Computed values

(001)-oriented monoclinic VK2Br6 surface (C2/m), 17.8 Å thick layer by DFT-r2SCAN => ionization energy 6.1 eV
TiTe4, (110)-oriented film, thickness: approx. 14 Å by DFT-HSE06 => calculated band gap 0.0 eV
hexagonal CaBSi (P-6m2), C_B center, x_C = 12.5% by rev-vdW-DF2 => density of states within about 0.4 eV of the Fermi level 0.332 states/eV per atom
tetragonal Co3Ru3WTi (P-4m2), Hf_Ti center, 1/4 substitution by HISS => density of states within about 0.4 eV of the Fermi level 0.587 states/eV per atom
L21 Co2MnSi, Au_Si center, x_Au = 12.5% by DFT-PBEsol => lattice constant a 5.585 Å, mean distance from the doped site to its 8 nearest neighbours 2.549 Å, change in volume per atom 1.382 %
Y5Ge3 (P63/mcm), Hf substituting for Y (8-fold site), 1 in 20 by OFR2 (remark: doubtful: it includes the strain energy of another functional's geometry) => substitution energy 0.8 eV
hexagonal Al3AsSb2 (P63mc), neutral v_Al center (next to 3 As and 1 Sb), pure-element reservoirs, 48-atom supercell by MACE-MPA-0 (machine-learned potential) => formation energy 2.3 eV
chalcopyrite cadmium germanium arsenide (I-42d) by r²SCAN+D3(BJ) => calculated gap between filled and empty levels 0.191 eV
orthorhombic Ga3Mn8Ge (Amm2) by optPBE-vdW => density of states within about 0.4 eV of the Fermi level 1.081 states/eV per atom, spin polarisation near the Fermi level -32.39 %, largest spin moment on one atom 3.281 μB
tetragonal Zn2PdCo (P4/mmm) by DFT-PBEsol => volume 12 Å³/atom
Ti8PdSi2Sb4 (C2), neutral O interstitial, 30-atom cell by r²SCAN+D3(BJ)-ATM => density of states within about 0.4 eV of the Fermi level 0.708 states/eV per atom
hexagonal Mo2S2SeTe (P-6m2), neutral Se_S center (site 2 of 2), supercell of 36 atoms by rVV10 => calculated widest gap near the Fermi level 0.350 eV, calculated gap between filled and empty levels 0.350 eV
monoclinic SnSi2N4 (Pm) by DFT-PBEsol (remark: doubtful) => hole mass (harmonic mean over directions) 1.606 m_e
monoclinic BeMgSe2 (Cm), Po_Se center (next to 1 Be), 1/24 substitution by PET-MAD-S 1.6 (machine-learned potential) => substitution energy 2.0 eV
Ca2AlGeAs (P21/m) by DFT-PBEsol => formation energy -0.8 eV/atom
monoclinic Nb8Ti (C2/m) by DFT-PBEsol => density of states within about 0.4 eV of the Fermi level 1.454 states/eV per atom